Calculated properties

FeCoNi2 (space group I4/mmm)
functional: DFT-r2SCAN
plasma frequency: 6.45 eV
rms Fermi velocity: 5.36 ×10⁵ m/s
resistivity times mean free path: 8.47 ×10⁻¹⁶ Ω m²
lowest plasma frequency: 6.26 eV
highest plasma frequency: 6.82 eV
resistivity times mean free path along best axis: 7.28 ×10⁻¹⁶ Ω m²